Simulation summary

Task: estimate the r²SCAN result for hydrogen interstitial in melt-quenched amorphous InGaZnO4 (270 K/ps) (charge +1, as a hydroxyl whose O is bonded to Zn at 2.00 Å, In at 2.16 Å, In at 2.60 Å, with the next O 1.98 Å from H) (remark: a learned potential made the glass; this method's wavenumbers just missed their lab check).
Answer: harmonic ν(O-H) 3517 cm-1, r(O–H) 0.977 Å and H Bader charge 0.59 e